First-principles data

amorphous InGaZnO₄, O atom (bonded to 1 In, 1 Ga and 1 Zn; to 1 In, 1 Ga and 2 Zn without the defect; 2.60 Å from the defect) at an O vacancy holding one H (charge +1; as H on metal; the missing O was bonded to 1 In, 1 Ga and 1 Zn; nearest metals Zn at 1.9 Å, Ga at 2.0 Å, In at 2.2 Å, Ga at 2.6 Å and Ga at 2.9 Å) by LAK on r2SCAN geometries (remark: such values missed their lab check; a learned potential made the glass) -> C_Q(¹⁷O) 3.79 MHz